DFT results

Ni3Fe in I4/mmm, substitutional Ga on the Fe site, 1-in-8 replacement by MACE-MPA-0 (machine-learned potential) -> energy of substitution -0.6 eV
SnPtS4 in P3m1, substitutional In on the Sn site (site 1 of 2), 1-in-6 replacement by MACE-MPA-0+D3(BJ) (machine-learned potential) -> energy of substitution 0.5 eV